First-principles data

1. rhombohedral GaIn3PSb3 (R3m, No. 160): r2SCAN ΔHf -0.2 eV per atom
2. tetragonal Sn2Rh2Sr (P4/nmm, No. 129), (100) surface, 9.0 Å thick: r2SCAN E_surf 1.0 J/m^2
3. monoclinic AgFeY3 (P2_1/m, No. 11), (010) surface, 7.6 Å thick: SG4 electron work function 2.7 eV
4. monoclinic Ca2O2Cl3 (C2/m, No. 12), (010) surface, 6.0 Å thick: PBEsol E_surf 0.4 J/m^2
5. FrInO2 (I-42d), neutral O vacancy, 32-atom cell, from the pure elements: HSE06 (remark: doubtful: it includes the strain energy of another functional's geometry) defect formation energy 3.0 eV
6. cubic MoV (Fd-3m, No. 227), neutral vacant vanadium site (Va_V), in the vanadium-rich limit, using a cell of 32 atoms: r2SCAN defect formation energy 3.5 eV
7. AlCu (P21/m), (010) surface, 11.9 Å film: MS-PBEl (remark: doubtful: it includes the strain energy of another functional's geometry) E_surf 1.4 J/m^2
8. WNi3Zn2 (P4/mmm), (101) surface, 5.1 Å film: r2SCAN+SOC (remark: doubtful: it includes the strain energy of another functional's geometry) E_surf 2.3 J/m^2
9. hexagonal Al3IrHf3Si2 (P-62m, No. 189): PET-OMat-S (machine-learned potential) ΔHf -0.7 eV per atom
10. CuSn4 (P4/nbm), (100) surface, 6.3 Å film: HSEsol+SOC (remark: doubtful: it includes the strain energy of another functional's geometry) E_surf 0.4 J/m^2
11. Ti2Pt12ZnGa (I4/mmm): WC (remark: doubtful: it includes the strain energy of another functional's geometry) ΔE_mix vs. P4/mmm TiPt6Ga and P4/mmm TiPt6Zn -1.523 meV atom⁻¹
12. monoclinic ZrSc5N6 (C2/m, No. 12), oxygen on the nitrogen site (ON) (site 2 of 2), sublattice concentration 1/18: r2SCAN energy of substitution -2.3 eV
13. trigonal In5Ag9 (P3m1, No. 156): MACE-MPA-0 (machine-learned potential) ΔHf 0.1 eV per atom
14. tetragonal Co3MoTi4 (P4/mmm, No. 123): PET-OMat-S (machine-learned potential) wavenumber of the lowest-lying optical phonon at the Brillouin zone centre (negative if imaginary) 73.79 cm-1
15. rhombohedral NiPt2Si4 (R-3m, No. 166), (11-20) surface, 3.8 Å thick: HISS (remark: doubtful: it includes the strain energy of another functional's geometry) E_surf 1.4 J/m^2
16. rhombohedral Mn3VTe8 (R-3m, No. 166): HSE06 net spin moment 0.9 μB per atom
17. rhombohedral CrMgF6 (R-3, No. 148), indium on the chromium site (InCr), sublattice concentration 1/4: r2SCAN (remark: doubtful) energy of substitution 2.7 eV
18. orthorhombic Ta3B4 (Immm, No. 71), palladium on the tantalum site (PdTa) (7-fold site), sublattice concentration 1/15: PBEsol energy of substitution 2.4 eV
19. monoclinic AlInCu2S2Se2 (C2, No. 5), (100) surface, 13.8 Å thick: HSE06 calculated E_gap 2.0 eV
20. tetragonal Zr8C4O (P-4m2, No. 115): optB88-vdW DOS within ~0.4 eV of EF 0.540 states/eV per atom
21. cubic Ta3Ba4LiO12 (Im-3m, No. 229), neutral vacant tantalum site (VTa), 40-atom supercell: r2SCAN mean outward relaxation of the nearest neighbours around the defect 0.125 angstrom, largest host-atom relaxation distance 0.127 angstrom
22. rhombohedral ordered In0.625Al0.375As (R3m, No. 160), sulfur on the arsenic site (SAs) (site 3 of 8), sublattice concentration 1/24: LDA (remark: doubtful: it includes the strain energy of another functional's geometry) energy of substitution 0.1 eV
23. InAl4As4Sb (R3m), neutral Cu interstitial, 40-atom cell, from the pure elements: r2SCAN defect formation energy 1.8 eV
24. HfTaVC2 (R3m), (11-20) surface, 4.7 Å film: HSE06 (remark: doubtful: it includes the strain energy of another functional's geometry) E_surf 3.2 J/m^2